## dissociation of adsorbed CH3C(N)(O)N into adsorbed CH3C(N)N and O on Cu(111)
r2SCAN+rVV10//rev-vdW-DF2 results
remark: not checked against measurements
reaction energy (each species adsorbed separately): -1.42 eV

## alpha-Al2O3 (R-3c, no. 167), N–N complex (N_O–N_O), charge +1, spin 1/2, about C1 symmetry, nucleus: Al with 5 O at 1.85 to 1.97 Å and 1 N at 2.04 Å, 2.04 Å from the atom with the most spin
PBEsol on HSE06 geometries results
quadrupole coupling eQVzz/h of ²⁷Al: 2.84 MHz
net spin on the atom (in its Voronoi cell): 0.004 electrons